crystal; symmetry; case; method; remark; result
Ru; P63/mmc; solute Sn on the (0001) surface, unreconstructed, with the B step (close-packed, with a triangular microfacet), on the vicinal (01-19) surface with terraces 10.5 Å wide on average, between A and B steps in turn, one Sn per 8.1 Å of step, with Sn attached to the step as an adatom; PBEsol; -; "z − z(unrelaxed step edge) 0.09 angstrom; lateral offset from the unrelaxed step edge toward the lower terrace 2.34 angstrom; nearest Sn–Ru separation 2.74 angstrom"
non-crystalline In–Ga–Zn oxide with [In]:[Ga]:[Zn] = 5:1:6; -; "O atom (bonded to 1 In and 3 Zn; 2.96 Å from the defect) at an O vacancy holding one H (charge -1; as H on metal; the missing O was bonded to 2 In and 2 Zn; nearest metals Zn at 1.8 Å, In at 2.0 Å, Zn at 2.3 Å, In at 2.7 Å and In at 3.7 Å)"; r2SCAN; "not checked against measurements; a learned potential made the glass; it may ionize in a larger cell; metals trap two of the electrons, and in HSE06 such forms are almost never as stable as charge +1; without the cell's charged background, about 0.2 eV higher per unit of positive charge; with the core hole its sign may differ"; "initial-state contribution to the O 1s binding energy shift from the average over O atoms in the defect-free film 0.20 eV; change in the atom's initial-state O 1s binding energy on introducing the defect -0.10 eV"
180° DW on (101̄0) in wurtzite-type Al₀.₅₇₄Zn₀.₂₁₃Ti₀.₂₁₃N; -; zigzag inversion domain boundary (IDB*), single random configuration of 216 sites; PBEsol on r2SCAN+rVV10 geometries; "not checked against measurements; the path didn't fully converge"; mean domain-wall motion barrier (rigid planar wall, one step) 294 mJ/m²
two-atom system of uncharged H and Pb in free space; -; head-on impact, CM-frame energies, lowest electronic state obtained; scalar-relativistic Hartree-Fock; not checked against measurements; "r_min(E = 300 eV) 0.3874 angstrom; r_min(E = 1000 eV) 0.2305 angstrom; r_min(E = 3000 eV) 0.1341 angstrom"